Calculated properties

Within LDA, a (010)-oriented surface of orthorhombic Ni4Pt3Fe in Immm (5.6 Å thick film) is found to have a net spin moment of 0.8 μB per atom.

Within MS-B86bl, a (0001) film of Ru4Co (about 11 Å thick ({111} on the underlying cubic axes), with Fe for the outermost Ru) (remark: doubtful) is found to have a net spin moment of 1.5 μB per atom.

Within PBEsol+SOC, a (10-10)-oriented surface of hexagonal Mn3Hf2Ge in P6_3/mmc (4.3 Å thick film) (remark: doubtful) is found to have a net spin moment of 0.0 μB per atom.

Within PBEsol, a (100)-oriented surface of monoclinic PdEuKO3 in C2/m (18.9 Å thick film) is found to have a net spin moment of 1.0 μB per atom.

A (101)-oriented surface of tetragonal AgAu4Mn in P4/mmm (12.5 Å thick film) was studied in PBEsol (remark: not the ground state), where its net spin moment equals 0.7 μB per atom.

Within PBEsol, tetragonal Al3Co8B in P422 is found to have a net spin moment of 0.7 μB per atom.

tetragonal OsCs2Cl5Br in I4mm was studied in HSE06, where its net spin moment equals 0.2 μB per atom.

Within PBEsol, a (001)-oriented surface of tetragonal PtFe2 in I4_1/amd (11.3 Å thick film) is found to have a net spin moment of 2.0 μB per atom.

Within PBEsol, a film with its surfaces parallel to the (010) planes of FeSr2BaO5 (≈12-Å-thick layer, indices in the ordered crystal's lattice basis) is found to have a net spin moment of 0.4 μB per atom.

Within HISS, tetragonal Au2Ho in I4/mmm is found to have a net spin moment of 1.4 μB per atom.

Within r2SCAN, tetragonal VMnYSi2 in I-4m2 (remark: doubtful) is found to have a net spin moment of 0.2 μB per atom.

The (100) surface of FeCoPt4Ni2 in I4/mmm (7.6 Å film) was studied in PBEsol, where its net spin moment equals 0.9 μB per atom.

Within HSE06, tetragonal Fe2Sr2CaBa3O12 in P-4 (remark: doubtful) is found to have a net spin moment of 0.4 μB per atom.

Within PBEsol, monoclinic Fe3GaCu4S8 in C2 (remark: not the ground state; doubtful: it relaxed to a cell whose proportions differ from the given one's by over 8%) is found to have a net spin moment of 0.7 μB per atom.

Within HLE17, a film with its surfaces parallel to the (110) planes of Pt4Rh (t_film ≈ 9 Å, surface ∥ parent {210}_cubic, outermost Pt → Co) is found to have a net spin moment of 0.9 μB per atom.

A (010)-oriented surface of orthorhombic Al5Cu2CoRh2 in Amm2 (8.3 Å thick film) was studied in PBEsol, where its net spin moment equals 0.0 μB per atom.